Simulation summary

formula & symmetry & theory & remark & net magnetization [μB per atom] \\
\hline
CaPtGe & P213 & PBEsol & - & 0.00 \\
Ba3Gd2W2O12 & Pn-3m & HSE06 & the magnetic order is undecided & 0.74 \\
LiSrBi & #62 & optB88-vdW & - & 0.00 \\
Li4Ba3As4 & #71 & r²SCAN & - & 0.00 \\